DFT results

[HSE06+D3(BJ)] trigonal AlGaSeS (P3m1, No. 156), neutral point defect V(S), 36 atoms per supercell: theoretical widest band gap in the vicinity of the Fermi level = 1.351 eV, theoretical electronic gap between occupied and empty levels = 1.351 eV
[r²SCANh] wurtzite magnesium telluride: theoretical widest band gap in the vicinity of the Fermi level = 3.668 eV, theoretical electronic gap between occupied and empty levels = 3.668 eV; vs observed: band gap 3.49 eV (β, wurtzite, direct)